Simulation summary

With HSE06+rVV10 on r2SCAN+rVV10 geometries, we obtain for one Nb atom on a free-standing 1H-MoS2 monolayer with an S tetravacancy, two adjacent sites vacant in both the top and bottom faces (remark: not checked against measurements; leaving the opening costs more; a lower state that displaces an atom of the sheet isn't counted) a cross-layer diffusion barrier from the global-minimum site of 2.08 eV.

With RPBE on r2SCAN+rVV10 geometries, we obtain for one Co atom on free-standing pristine monolayer InSe (remark: not checked against measurements) a cross-layer diffusion barrier from the global-minimum site of 1.12 eV.

Calculations on Mo single atom on a free-standing 1H-MoSe2 monolayer with a single O-for-Se substitution in the top Se layer with r2SCAN+rVV10 (remark: not checked against measurements; assumes that the spin changes freely) yield a cross-layer diffusion barrier from the global-minimum site of 2.03 eV.

Calculations on one Zn atom on a free-standing pristine PtSe2 monolayer with the octahedral 1T structure with HSE06+rVV10 on r2SCAN+rVV10 geometries (remark: not checked against measurements) yield a cross-layer diffusion barrier from the global-minimum site of 2.03 eV.

With HSE06+rVV10 on r2SCAN+rVV10 geometries, we obtain for single W atom on suspended graphene with one C vacancy and N substituted at all 3 rim sites (remark: not checked against measurements; leaving the opening costs more; a lower state that displaces an atom of the sheet isn't counted) a cross-layer diffusion barrier from the global-minimum site of 3.15 eV.

With HSE06+rVV10 on r2SCAN+rVV10 geometries, we obtain for one Ta atom on a free-standing 1H-MoS2 monolayer with an S tetravacancy, two adjacent sites vacant in both the top and bottom faces (remark: not checked against measurements; leaving the opening costs more; a lower state that displaces an atom of the sheet isn't counted) a cross-layer diffusion barrier from the global-minimum site of 1.88 eV.

Calculations on one Mg atom on free-standing monolayer GaSe with one Se vacancy in the upper face with RPBE on r2SCAN+rVV10 geometries (remark: not checked against measurements; leaving the opening costs more) yield a cross-layer diffusion barrier from the global-minimum site of 1.45 eV.

With r2SCAN+rVV10, we obtain for one Re atom on free-standing pristine monolayer 1H-WSe2 (remark: not checked against measurements; a lower state that displaces an atom of the sheet isn't counted) a cross-layer diffusion barrier from the global-minimum site of 1.22 eV.

With rev-vdW-DF2 on r2SCAN+rVV10 geometries, we obtain for one Mo atom on substrate-free monolayer 1H-WSe2 with one vacant W site (remark: not checked against measurements; leaving the opening costs more) a cross-layer diffusion barrier from the global-minimum site of 8.25 eV.